compound; symmetry; functional; remark; result; expt.
InNbO4; P2/c; r²SCAN; -; "elongation ratio of the Wulff shape 1.3; flatness of the minimum-surface-energy crystal shape 1.16; largest {hkl} Wulff area fraction 36 %; Wulff-shape surface energy Σγ_hkl A_hkl/ΣA_hkl 1.08 J/m2; formation energy E_f of 5 nm NPs -2.410 eV per atom; ECS sphericity 0.907"; -
orthorhombic Ir3Ba4O10; Cmce, No. 64; r²SCAN; -; "elongation ratio of the Wulff shape 1.02; flatness of the minimum-surface-energy crystal shape 1.233; largest {hkl} Wulff area fraction 38 %; Wulff-shape surface energy Σγ_hkl A_hkl/ΣA_hkl 0.87 J/m2; formation energy E_f of 5 nm NPs -1.866 eV per atom; ECS sphericity 0.93"; -
monoclinic Nb2S; C2/m, No. 12; r²SCAN; -; "elongation ratio of the Wulff shape 1.56; flatness of the minimum-surface-energy crystal shape 1.2; largest {hkl} Wulff area fraction 37 %; Wulff-shape surface energy Σγ_hkl A_hkl/ΣA_hkl 1.213 J/m2; formation energy E_f of 5 nm NPs -0.595 eV per atom; ECS sphericity 0.86"; -
hexagonal Tc3Zr3SiP2; P-62m, No. 189; r²SCAN; -; "elongation ratio of the Wulff shape 1; flatness of the minimum-surface-energy crystal shape 1.06; largest {hkl} Wulff area fraction 64 %; Wulff-shape surface energy Σγ_hkl A_hkl/ΣA_hkl 2.232 J/m2; formation energy E_f of 5 nm NPs -0.876 eV per atom; ECS sphericity 0.95"; -
tetragonal CdAg3; I4/mmm, No. 139; r²SCAN+rVV10; -; "elongation ratio of the Wulff shape 1; flatness of the minimum-surface-energy crystal shape 1.01; largest {hkl} Wulff area fraction 44 %; Wulff-shape surface energy Σγ_hkl A_hkl/ΣA_hkl 1.20 J/m2; formation energy E_f of 5 nm NPs 0.106 eV per atom; ECS sphericity 0.96"; -
Sc3SbSe2; C2/c; r²SCAN; -; "elongation ratio of the Wulff shape 1; flatness of the minimum-surface-energy crystal shape 1; Wulff-shape surface energy Σγ_hkl A_hkl/ΣA_hkl 0.467 J/m2; formation energy E_f of 5 nm NPs -1.470 eV per atom; ECS sphericity 0.81"; -
Zr3Si; P42/n; r²SCAN; -; "elongation ratio of the Wulff shape 1; flatness of the minimum-surface-energy crystal shape 1.03; largest {hkl} Wulff area fraction 24 %; Wulff-shape surface energy Σγ_hkl A_hkl/ΣA_hkl 1.91 J/m2; formation energy E_f of 5 nm NPs -0.292 eV per atom; ECS sphericity 0.97"; -
Sc2PdIn; P4/mmm; r²SCAN; -; "elongation ratio of the Wulff shape 1; flatness of the minimum-surface-energy crystal shape 1.032; Wulff-shape surface energy Σγ_hkl A_hkl/ΣA_hkl 1.17 J/m2; formation energy E_f of 5 nm NPs -0.536 eV per atom; ECS sphericity 0.93"; -
Ni6Pt5; P1; r²SCAN; -; "elongation ratio of the Wulff shape 1.02; flatness of the minimum-surface-energy crystal shape 1.01; Wulff-shape surface energy Σγ_hkl A_hkl/ΣA_hkl 1.869 J/m2; formation energy E_f of 5 nm NPs 0.108 eV per atom; ECS sphericity 0.91"; -
tetragonal CuAg2PTe4; I-4, No. 82; r²SCAN+rVV10; with most of the surface rearranged; "elongation ratio of the Wulff shape 1.06; flatness of the minimum-surface-energy crystal shape 1; largest {hkl} Wulff area fraction 37 %; Wulff-shape surface energy Σγ_hkl A_hkl/ΣA_hkl 0.41 J/m2; formation energy E_f of 5 nm NPs 0.107 eV per atom; ECS sphericity 0.97"; -
α-alumina; R-3c, No. 167; r²SCAN+rVV10; -; "elongation ratio of the Wulff shape 1; flatness of the minimum-surface-energy crystal shape 1.039; largest {hkl} Wulff area fraction 39 %; Wulff-shape surface energy Σγ_hkl A_hkl/ΣA_hkl 2.24 J/m2; formation energy E_f of 5 nm NPs -3.218 eV per atom; ECS sphericity 0.95"; mean surface energy 1 J/m² (from equilibrium with liquid nickel, sessile drop)
CaGeN2; I-42d; r²SCAN+rVV10; -; "elongation ratio of the Wulff shape 1.03; flatness of the minimum-surface-energy crystal shape 1; largest {hkl} Wulff area fraction 32 %; Wulff-shape surface energy Σγ_hkl A_hkl/ΣA_hkl 1.77 J/m2; formation energy E_f of 5 nm NPs -0.685 eV per atom; ECS sphericity 0.94"; -
orthorhombic V2SrO5; Pmmn, No. 59; r²SCAN+rVV10; -; "elongation ratio of the Wulff shape 1.15; flatness of the minimum-surface-energy crystal shape 1.04; largest {hkl} Wulff area fraction 36 %; Wulff-shape surface energy Σγ_hkl A_hkl/ΣA_hkl 1.05 J/m2; formation energy E_f of 5 nm NPs -2.841 eV per atom; ECS sphericity 0.91"; -
orthorhombic strontium plumbate (SrPbO3); Pnma, No. 62; r²SCAN+rVV10; -; "elongation ratio of the Wulff shape 1.28; flatness of the minimum-surface-energy crystal shape 1.101; Wulff-shape surface energy Σγ_hkl A_hkl/ΣA_hkl 0.91 J/m2; formation energy E_f of 5 nm NPs -1.791 eV per atom; ECS sphericity 0.93"; -
trigonal SnFe5; P-3m1, No. 164; r²SCAN; -; "elongation ratio of the Wulff shape 1; flatness of the minimum-surface-energy crystal shape 1.07; largest {hkl} Wulff area fraction 26 %; Wulff-shape surface energy Σγ_hkl A_hkl/ΣA_hkl 1.815 J/m2; formation energy E_f of 5 nm NPs 0.233 eV per atom; ECS sphericity 0.97"; -
monoclinic ordered Zr0.5Ti0.5Te2; P2/m, No. 10; optB86b-vdW; -; "elongation ratio of the Wulff shape 1.01; flatness of the minimum-surface-energy crystal shape 2.62; largest {hkl} Wulff area fraction 51 %; Wulff-shape surface energy Σγ_hkl A_hkl/ΣA_hkl 0.42 J/m2; formation energy E_f of 5 nm NPs -0.679 eV per atom; ECS sphericity 0.79"; -
tetragonal BiLaSe; P4/nmm, No. 129; r²SCAN+rVV10; -; "elongation ratio of the Wulff shape 1.11; flatness of the minimum-surface-energy crystal shape 1; Wulff-shape surface energy Σγ_hkl A_hkl/ΣA_hkl 0.71 J/m2; formation energy E_f of 5 nm NPs -1.512 eV per atom; ECS sphericity 0.94"; -
tetragonal magnesium germanium arsenide (MgGeAs2); I-42d, No. 122; r²SCAN+rVV10; -; "elongation ratio of the Wulff shape 1; flatness of the minimum-surface-energy crystal shape 1.03; largest {hkl} Wulff area fraction 44 %; Wulff-shape surface energy Σγ_hkl A_hkl/ΣA_hkl 0.817 J/m2; formation energy E_f of 5 nm NPs -0.187 eV per atom; ECS sphericity 0.94"; -
orthorhombic In3Mg3Y2; Pmmm, No. 47; r²SCAN+rVV10; -; "elongation ratio of the Wulff shape 1.04; flatness of the minimum-surface-energy crystal shape 1.06; largest {hkl} Wulff area fraction 36 %; Wulff-shape surface energy Σγ_hkl A_hkl/ΣA_hkl 1.179 J/m2; formation energy E_f of 5 nm NPs -0.215 eV per atom; ECS sphericity 0.96"; -
rhombohedral MgAgF3; R-3c, No. 167; r²SCAN; -; "elongation ratio of the Wulff shape 1; flatness of the minimum-surface-energy crystal shape 1.06; largest {hkl} Wulff area fraction 40 %; Wulff-shape surface energy Σγ_hkl A_hkl/ΣA_hkl 0.68 J/m2; formation energy E_f of 5 nm NPs -2.711 eV per atom; ECS sphericity 0.93"; -
monoclinic FeSc2Si2; C2/m, No. 12; r²SCAN; -; "elongation ratio of the Wulff shape 1.16; flatness of the minimum-surface-energy crystal shape 1.17; largest {hkl} Wulff area fraction 23 %; Wulff-shape surface energy Σγ_hkl A_hkl/ΣA_hkl 1.583 J/m2; formation energy E_f of 5 nm NPs -0.511 eV per atom; ECS sphericity 0.92"; -
Y7ScO12; C2/c; r²SCAN; -; "elongation ratio of the Wulff shape 1.017; flatness of the minimum-surface-energy crystal shape 1.02; largest {hkl} Wulff area fraction 51 %; Wulff-shape surface energy Σγ_hkl A_hkl/ΣA_hkl 1.06 J/m2; formation energy E_f of 5 nm NPs -3.722 eV per atom; ECS sphericity 0.85"; -
InTi3N2; P63/mmc; r²SCAN; -; "elongation ratio of the Wulff shape 1.19; flatness of the minimum-surface-energy crystal shape 1; largest {hkl} Wulff area fraction 40 %; Wulff-shape surface energy Σγ_hkl A_hkl/ΣA_hkl 1.70 J/m2; formation energy E_f of 5 nm NPs -1.272 eV per atom; ECS sphericity 0.93"; -
orthorhombic scandium chromite (ScCrO3); Pnma, No. 62; r²SCAN; -; "elongation ratio of the Wulff shape 1.01; flatness of the minimum-surface-energy crystal shape 1.1; Wulff-shape surface energy Σγ_hkl A_hkl/ΣA_hkl 1.74 J/m2; formation energy E_f of 5 nm NPs -2.988 eV per atom; ECS sphericity 0.921"; -